Within optB88-vdW, PdSe₂ [#14] (+1% biaxial strain in the (001) plane) is found to have a lowest optical phonon at the zone centre (negative if imaginary) of 57.04 cm⁻¹.